cubic sodium silver zirconium selenide (NaAg3ZrSe4) [P-43m] | r²SCAN+rVV10 | CBM effective mass: 0.29 m0
Ga5P2As2Sb [R3m], at 6 GPa | r²SCANh | calculated Eg: 0.93 eV
orthorhombic tantalum diboride [Pmmn] | BEEF-vdW | minimum optical phonon frequency ω_min at the Γ point (imaginary modes negative): 145.3 cm⁻¹
rhombohedral CsNS3 [R3m], lattice parameters set to FrNS3 values | r2SCAN | minimum optical phonon frequency ω_min at the Γ point (imaginary modes negative): 60.63 cm⁻¹